Calculated properties

Crystal	System	Method	Remark	Result
Cl_i in a-In-Ga-O (In:Ga = 1:1)	at a site where it rests at charge -1 as a chloride ion, with Cl bonded to In at 2.47 Å, In at 2.80 Å, Fermi level at the conduction band minimum, against ½Cl2	HISS	a learned potential made the glass; not checked against measurements; one site in one model; includes a lasting rearrangement of the glass	ΔEf (charge -1) -0.61 eV
MoCp adsorbed on Mo(111)	-	optB88-vdW//rev-vdW-DF2	the same calculation in rev-vdW-DF2 missed its lab check	formation energy E_f with respect to solid molybdenum and gaseous CH4 and H2 3.34 eV
Ru(0001) with adsorbed CH3NHCH2	-	RPBE//rev-vdW-DF2	the same calculation in rev-vdW-DF2 missed its lab check	ΔE_form with CH4, NH3 and H2 gases as the energy reference 2.15 eV
one F atom replacing one O atom in amorphous In-Ga-Zn oxide (In:Ga:Zn atomic ratio 1:1:4)	mean over sites, Fermi level at the conduction band minimum, against ½F2 and ½O2	DD-PBE0	a learned potential made the glass; not checked against measurements	ΔEf (charge +1) -0.40 eV
low-density a-InGaZnO4 (5.24 g/cm³) with interstitial F	at a site where it rests at charge -1 as a fluoride ion, with F bonded to Zn at 2.13 Å, Zn at 2.17 Å, In at 2.28 Å, Fermi level at the conduction band minimum, against ½F2	HSE06 (relaxed in HSE06)	a learned potential made the glass; not checked against measurements; one site in one model	ΔEf (charge -1) -3.14 eV
an O vacancy near the interface of Al2O3 on Si(001)	5.4 Å into the amorphous Al2O3 from interface 1, the upper (001) face of Si against Al2O3, at a site bonded to 4 Al, Fermi level at the VBM of Si, against O2 molecules	HISS	one site in one model; not checked against measurements	ΔEf, charge state +1 5.84 eV; ΔEf, charge state 0 7.09 eV
O_i in a-In-Ga-O (In:Ga = 3:1)	at a site where it rests at charge 0 as a peroxide ion, with O bonded to In at 2.18 Å, In at 2.20 Å, In at 2.37 Å, and O bonded to Ga at 2.14 Å, In at 2.19 Å, Fermi level at the conduction band minimum, against ½O2	DD-PBE0	a learned potential made the glass; not checked against measurements, and a related check on crystals missed; a single hole may be bound too weakly; one site in one model	ΔEf (charge -1) 0.99 eV
CF3CO adsorbed on Rh(111)	-	RPBE//rev-vdW-DF2	the same calculation in rev-vdW-DF2 missed its lab check	formation energy ΔEf with respect to gaseous H2O, CH4, HF and H2 5.10 eV